Simulation summary

With ωB97M-V//r²SCAN+rVV10, we obtain for the reaction O-WF5* + N2H4 → O-WF4(NHNH2)* + HF (co-reactant's ligand exchange; following O-H* + WF6 → O-WF5* + HF; the grafted W is bonded to one O of the surface) on α-cristobalite SiO2(101) with 4.9 single Si-OH groups per nm² (in-plane supercell area 1.63 nm²) (remark: r2SCAN+rVV10 missed its lab check on barriers; a higher saddle may lie on the way; a lower path may exist; the path ends above the lowest product, and the step's own rise may be far lower) an energetic span of the reaction path, desorption included (largest rise from any state to a later one) of 1.38 eV.

Calculations on an O atom (bonded to 1 In and 3 Ga at 1.86 to 2.31 Å) in amorphous phase of In-Ga-Zn-O with 2:3:1 cation stoichiometry (sample 8, generated by quenching, no defect introduced) with r²SCAN (remark: such values missed their lab check; a learned potential made the glass) yield a ¹⁷O quadrupolar coupling constant C_Q of 3.32 MHz and a ηQ of 0.36.

With PBEsol ΔSCF on r²SCAN+rVV10 geometries, we obtain for a C atom (bonded to 3 H and C; one of 8 alike) of intact adsorbed Hf(OiPr)4 on bare Ru(0001) (coverage 0.63 per nm²) (remark: not checked against measurements) a core-level C 1s binding-energy shift (relative to C bonded to 3 H and C in gaseous Hf(OiPr)4, after adding the adsorbate-free surface's work function) of -0.63 eV.

Calculations on an In atom (bonded to 5 O; to 6 O without the defect; 2.92 Å from the defect) at interstitial H (charge -1; as H on metal; nearest metals Ga at 1.6 Å, Ga at 2.9 Å, In at 2.9 Å, In at 3.0 Å and Ga at 3.2 Å) in a-InGaO (In:Ga = 3:1) with HSE06 on r²SCAN geometries (remark: such values missed their lab check, which had only other elements; a learned potential made the glass; usually not the lowest form at this charge) yield a quadrupole coupling constant C_Q of ¹¹⁵In of -194 MHz.

Calculations on the aqueous-phase oxidation of Ga(OH)2(H2O)-AsH2 (a cluster representing GaAs) at the Ga-As bond by the HO2⁻ ion (3 additional explicit water molecules, 1 M etchant, stepwise oxidation, alternative to the lowest pathway found) with PBE0-D3(BJ)/SMD//B3LYP-D4 (remark: this method missed its lab check; the metal has fewer neighbors than in many solids, so may react far more easily than its film; the metal may hold too few waters; ωB97M-V's barriers on metals are below measured ones) yield a Gibbs free energy barrier at 25 °C (largest rise from the reactants or any preceding minimum) of 93.9 kJ/mol.

Calculations on the substitutional-interstitial Co-O pair (Co on the Al site) in aluminium (No. 225) (108-site cell, d_pair = 4.41 Å, 1 host neighbor in common, CN(O–Al) = 4) with RPBE on rescaled r²SCAN geometries (remark: not checked against measurements; too high if the lone guest has a lower state with a moment; may not be converged with the k-mesh) yield a binding energy Eb (positive values indicate an attractive interaction) of -0.002 eV.

With ωB97M-V/SMD//B3LYP-D4, we obtain for attack by H2O2, with retention of its O–O bond, that ruptures the Nb–O bond of a NbO(OH)2-ONbO(OH)2 cluster representing Nb2O5 in aqueous medium (pathway with the entering group first bound to the metal, at 1 M etchant with 3 more explicit waters) (remark: this method missed its lab check; the change with temperature is unreliable; another path, with a much lower barrier, may be taken instead; rough, as its top isn't a saddle; the metal has fewer neighbors than in many solids, so may react far more easily than its film; the metal may hold too few waters; ωB97M-V's barriers on metals are below measured ones; forms with a further bridge, which can be much lower, were left out) a Gibbs free energy barrier at 80 °C (largest rise from the reactants or any preceding minimum) of 36.5 kJ/mol and a log10 k (Eyring, per bond, k in s⁻¹, 80 °C, 1 M etchant) of 7.5.

With LAK on r²SCAN geometries, we obtain for an O atom (bonded to 1 Ga and 2 Zn; to 1 In, 1 Ga and 2 Zn without the defect; 3.21 Å from the defect) at interstitial H (charge -1; as a hydroxyl; nearest metals Ga at 2.6 Å, Ga at 2.7 Å, In at 2.9 Å, Ga at 3.0 Å and Ga at 3.4 Å) in InGaZnO4 (amorphous) (remark: such values missed their lab check; a learned potential made the glass; metals trap two of the electrons, and in HSE06 such forms are almost never as stable as charge +1; includes a lasting rearrangement of the glass) a ¹⁷O quadrupolar coupling constant C_Q of -4.28 MHz.

Calculations on the reaction GeH4(g) + H* → GeH3* + H2(g) (exchange with a surface group; the molecule's H atom bonds to the surface group's H atom, and the rest of the molecule stays on the surface) at a surface Ga atom on GaN(0001) with adsorbed H (0.75 ML H coverage, 1.05 nm² surface cell) with r²SCAN+rVV10 yield a Bader net atomic charge on the reacting Ge atom, transition state of 0.88 e.

With r²SCAN, we obtain for interstitial Ni in cubic Y2O3 (Ia-3) (remark: may be far off, from a poor partition) a nickel Bader net charge at a total defect charge of +4 of 1.37 e, a nickel Bader net charge at a total defect charge of +3 of 1.22 e, a nickel Bader net charge at a total defect charge of +2 of 1.06 e, a nickel Bader net charge at a total defect charge of +1 of 0.56 e, a nickel Bader net charge at a total defect charge of 0 of 0.04 e and a nickel Bader net charge at a total defect charge of -1 of -0.33 e.

With HSE06, we obtain for interstitial O near the interface of monoclinic HfO2(001) on amorphous SiO2 (0.1 Å into the amorphous SiO2 from interface 2, bonded to 2 Si at charge 0, bonded to 2 Si at charge -2) (remark: one site in one model; the defect moves or rebonds away from this site; its depth differs with its charge) a spin-only total magnetic moment of the supercell, charge state -2 of 0.00 μ_B, a shortest bond distance from the O atom, to a neighbouring Si, charge state -2 of 1.614 Å and an intrinsic atomic orbital charge, O atom, q = -2 of -0.91 e.

With HSE06, we obtain for S replacing a dangling-bond N atom whose three back-bonds go to Ga, near the Si3N4/GaN interface on the polar faces of GaN (Si3N4/GaN interface 2, nitrogen-polar (000-1) orientation of the GaN, 1.1 Å into the GaN) (remark: one site in one model; not checked against measurements) a passivation reaction energy (negative if exothermic) exchanging atoms with orthorhombic S8 and N2 molecules (Fermi level at mid-gap of GaN) of -1.90 eV.

With r²SCAN+rVV10, we obtain for Si2Cl6 at the mono-Cl-terminated Si(111) surface, one Cl per topmost Si (not dissociated, surface concentration 0.87E14 cm-2) an adsorbate net charge from Bader analysis of 0.01 e and a vacuum level shift upon adsorption of 0.00 eV.

With PBEsol on HSE06 geometries, we obtain for interstitial Pt in 4H-carborundum (4H polytype, charge +1, spin 1/2, about C1 symmetry, nucleus: Pt with 3 C at 1.93 to 2.18 Å and 4 Si at 2.14 to 2.53 Å, part of the defect, 1.93 Å from the atom with the most spin) an atomic spin population (Voronoi partitioning) of 0.139 electrons.

Calculations on MoOCl4* dissociation into MoOCl3* and Cl* on Si-terminated Mo3Si(110) with 14.8 preadsorbed H atoms per nm² (slab cell with a surface area of 1.35 nm²) with r²SCAN+rVV10//rev-vdW-DF2 (remark: the same calculation in rev-vdW-DF2 missed its lab check on clean surfaces' barriers; the saddle has no imaginary mode on a rigid slab; the layer rearranges into a higher form than its reference, and a lower one may exist) yield a change in apparent activation energy relative to the clean surface, both measured from the gas phase of 0.20 eV.

With rev-vdW-DF2, we obtain for N2O* → NO* + N* on Mo(110) precovered with 4.5 N(CH3)2/nm² (slab cell with a surface area of 1.12 nm²) (remark: this method missed its lab check on clean surfaces' barriers; the layer rearranges into a higher form than its reference, and a lower one may exist; any barrier to entering the layer is left out; no saddle, as the path falls straight to the products) a top of the proposed energy profile, with the gas-phase reactant as the zero of energy of -2.03 eV.

With r²SCAN+rVV10, we obtain for monoclinic (P21/c) HfO2 with Ce on 12.5% of the cation sites (clamped to the polar phase's (111) plane at +2% biaxial strain, in its own lowest orientation, one quasi-random Hf28Ce4O64 cell) (remark: not checked against measurements) an energy above the polar Pca2_1 film of 6.3 meV per formula unit.

Calculations on interstitial Zn in diamond-cubic germanium (at the measured lattice, charge +1, spin 1/2, about Td symmetry, nucleus: Ge with 4 Ge at 2.44 to 2.45 Å, 10.11 Å from the atom with the most spin, mean of 12 alike) with HSE06 (remark: probably depends on the cell's size) yield an atomic spin population (Voronoi partitioning) of 0.004 electrons and a Np↑ − Np↓ in the atom's PAW sphere of 0.001 electrons.

Calculations on He migration by the interstitial mechanism in CoAl (Pm-3m) with RPBE on rescaled r²SCAN geometries (remark: not checked against measurements; run without spin, though r2SCAN would give the crystal moments; the barrier differs much at the rougher settings that chose the path) yield a migration energy for three-dimensional diffusion excluding zero-point energy of 0.20 eV and a ZPE-corrected 3D migration barrier (ZPE from r2SCAN) of 0.18 eV.

Calculations on C on O's site next to interstitial Cu in alpha-Al2O3 (R-3c) (charge +1, spin 1, about C1 symmetry, nucleus: O with 4 Al at 1.84 to 2.03 Å, 2.58 Å from the atom with the most spin) with DD-PBE0 on HSE06 geometries yield an isotropic hyperfine interaction with the oxygen-17 nucleus of -16.6 MHz, a ¹⁷O anisotropic hfi parameter (A∥ − a)/2 of -4.22 MHz, an oxygen-17 quadrupole coupling constant (QCC) of 2.43 MHz and an atomic spin population (Voronoi partitioning) of 0.049 electrons.

Calculations on an O atom (bonded to 1 In and 2 Ga; 2.93 Å from the defect) at interstitial H (charge +1; as a hydroxyl; nearest metals Ga at 2.4 Å, Ga at 2.4 Å, Ga at 2.4 Å, In at 2.8 Å and In at 2.9 Å) in a-InGaO (In:Ga = 2:1) with LAK on r²SCAN geometries (remark: such values missed their lab check; a learned potential made the glass) yield a ¹⁷O quadrupolar coupling constant C_Q of 4.24 MHz.

Calculations on Si replacing P in cubic indium(III) phosphide (No. 216) (charge 0, spin 1/2, about Cs symmetry, nucleus: In with 4 P at 2.56 to 2.57 Å, 6.47 Å from the atom with the most spin, mean of 2 alike) with HSE06 (remark: sensitive to the k-mesh) yield an atomic spin population (Voronoi partitioning) of 0.009 electrons, an atomic s spin population ρs (PAW sphere) of -0.001 electrons, a Np↑ − Np↓ in the atom's PAW sphere of 0.011 electrons and a d-orbital spin population in the atom's PAW sphere of 0.004 electrons.

With PBEsol (partly with r²SCAN force constants) + T-matrix and Boltzmann transport, we obtain for Co replacing Hf in baddeleyite-type hafnium dioxide (q = -2, S = 3/2, n_def = 1×10²⁰ cm⁻³, without phonon–carrier scattering, orientational average) (remark: the same calculation in r2SCAN missed its lab check on dopants that give free carriers; the defect's scattering is probably a little low; leaves out scattering by the defect's spin or reorientation; the host's anharmonic force constants fit less well than usual) a lattice contribution to thermal conductivity at 300 K including boundary scattering with Lb = 20 nm of 4.77 W m⁻¹ K⁻¹, a lattice contribution to thermal conductivity at 300 K including boundary scattering with Lb = 100 nm of 7.16 W m⁻¹ K⁻¹ and a lattice contribution to thermal conductivity at 300 K including boundary scattering with Lb = 1000 nm of 9.83 W m⁻¹ K⁻¹.

With HSE06, we obtain for In_Si near the Si3N4/Si(001) interface (3.9 angstroms inside the silicon from interface 1) (remark: one site in one model; this method missed its lab check) a Fermi energy relative to the Si VBM at which charge states +1 and -1 are equally stable of 0.30 eV.